compound & space group & case & theory & remark & result \\
\hline
BaGe3Si & I4mm & - & SCAN & - & cell volume per atom 23.6 Å³ per atom \\
tetragonal ordered InP$_{0.8}$As$_{0.2}$ & I$\bar{4}$ & - & PET-OMat-S (machine-learned potential) & - & Voigt–Reuss–Hill shear modulus 30.31 GPa; polycrystalline Young's modulus (Hill) 76.99 GPa; elastic constant C$_{11}$ 89.46 GPa; elastic constant C$_{12}$ 35.15 GPa; elastic constant C$_{13}$ 42.71 GPa; elastic constant C$_{33}$ 82.47 GPa \\
orthorhombic GaAl$_{5}$P$_{3}$Sb$_{3}$ & Pmm2 & - & DFT (PBEsol) & - & compression modulus 66 GPa \\
Nb2FePtSn2 & I-42d & +3% biaxial strain in the (100) plane & DFT (PBEsol) & - & lowest zone-center optical phonon frequency (negative if imaginary) 86.82 cm^-1 \\
trigonal NaFeO$_{6}$Br & P312 & - & LDA+U & - & net magnetization 0.22 Bohr magnetons per atom \\
rhombohedral BaGeF & R$\bar{3}$m & - & DFT-LDA & - & DOS within ~0.2 eV of E$_{F}$ 0.093 states/eV per atom \\
orthorhombic Zr-Nb-Al-Ga compound Zr$_{4}$Nb$_{4}$Al$_{3}$Ga & Amm2 & - & r2SCAN meta-GGA & - & calculated density 6.358 g/cm3; average nearest-neighbor distance ⟨d$_{NN}$⟩ 2.798 Å; cell parameter a 5.491 Å; b lattice parameter 5.490 Å; c lattice constant 15.37 Å; mean bond length at the Ga site for 9-fold coordination 2.832 Å \\
tetragonal YInOSe$_{2}$ & P4/nmm & - & DFT (PBEsol) & - & Voigt–Reuss–Hill shear modulus 33.20 GPa; polycrystalline Young's modulus (Hill) 87.09 GPa; elastic constant C$_{11}$ 136.2 GPa; elastic constant C$_{12}$ 53.55 GPa; elastic constant C$_{13}$ 50.83 GPa \\
orthorhombic Zn$_{2}$CdHgS$_{3}$Se & Amm2 & (100) biaxial strain, ε = +1.5% & Stillinger-Weber (force field) & - & lowest zone-center optical phonon frequency (negative if imaginary) 61.88 cm^-1 \\
monoclinic rubidium iridium oxide Rb$_{4}$IrO$_{4}$ & C2/m & - & SCAN+rVV10 & - & net magnetization 0.33 Bohr magnetons per atom \\
Ag3BiTe4 & I4/mmm & - & mBEEF & - & theoretical bandgap energy 0.00 eV \\
low quartz (SiO$_{2}$) & - & - & r²SCAN+rVV10 & doubtful: it includes the strain energy of another functional's geometry & energy relative to the C2221 phase -21.35 meV per atom \\
monoclinic lutetium tantalum oxide LuTaO$_{4}$ & P2/c & lattice parameters set to GaTaO$_{4}$ values & HSE06 hybrid DFT & - & theoretical E$_{g}$^dir 5.819 eV \\
monoclinic Ca$_{2}$Mg$_{4}$Te$_{5}$S & C2/m & - & DFT (PBEsol) & - & compression modulus 49 GPa \\
tetragonal Ba-Rh-Ga compound BaRhGa$_{3}$ & I4mm & - & TM & - & cell volume per atom 20.9 Å³ per atom \\
Mg2Hg2ZnS5 & R3m & -2.25% biaxial strain in the (11-20) plane & r²SCAN+rVV10 & - & theoretical bandgap energy 0.89 eV \\
orthorhombic Cu$_{2}$HgSiSe$_{2}$S$_{2}$ & Fmm2 & - & PET-MAD-S 1.6 (machine-learned potential) & - & cell volume per atom 20.9 Å³ per atom \\
monoclinic LuScS$_{2}$O$_{6}$ClF & Pm & - & r2SCAN meta-GGA & - & static dielectric constant ε$_{0}$ 9.6 \\
monoclinic ordered Sr$_{0.25}$Ca$_{0.75}$Ge & Cm & uniaxial strain ε = +2% along [100] & PET-OMAD-S (machine-learned potential) & without LO-TO splitting & highest phonon wavenumber at q = 0 (without LO–TO splitting) 210 cm^-1 \\
CaMg2Sb2 & C2/m & - & DFT-LDA & - & hole conductivity effective mass (directional harmonic mean) 0.207 mₑ \\
trigonal Pt-Pd compound Pt$_{3}$Pd$_{2}$ & P$\bar{3}$m1 & - & HSE06 hybrid DFT & - & formation energy per atom -0.02 eV per atom \\
orthorhombic Al$_{5}$P$_{3}$Se$_{3}$ & Pmm2 & - & HSE06 hybrid DFT & - & formation energy per atom -0.85 eV per atom \\
triclinic ordered HfS$_{0.5}$Se$_{1.5}$ & P$\bar{1}$ & - & r²SCAN+rVV10 & - & formation energy per atom -1.62 eV per atom \\
monoclinic cesium rubidium potassium iodide CsRbK$_{2}$I$_{4}$ & P2/m & - & BEEF-vdW & - & compression modulus 10 GPa \\